Computed values

scalar-relativistic CCSD(T) run on neutral P atom interacting with a neutral Cd atom in vacuum, energies in the center-of-mass system, collision at zero impact parameter, lowest state found (remark: not checked against measurements; a point of its curve is missing) finished: distance of closest approach (at 3 eV) = 1.838 Å
scalar-relativistic CCSD(T) run on neutral Ru atom interacting with a neutral Sb atom in vacuum, energies in the center-of-mass system, collision at zero impact parameter, lowest state found (remark: not checked against measurements; a point of its curve is missing) finished: distance of closest approach (at 1 eV) = 1.931 Å, distance of closest approach (at 3 eV) = 1.847 Å, distance of closest approach (at 10 eV) = 1.693 Å
scalar-relativistic PBE0 run on neutral Lu atom interacting with a neutral Pb atom in vacuum, energies in the center-of-mass system, collision at zero impact parameter, lowest state found (remark: not checked against measurements; lacks spin-orbit coupling, which matters here) finished: distance of closest approach (at 1 eV) = 2.200 Å, distance of closest approach (at 3 eV) = 2.078 Å, distance of closest approach (at 10 eV) = 1.847 Å, distance of closest approach (at 30 eV) = 1.582 Å, distance of closest approach (at 100 eV) = 1.281 Å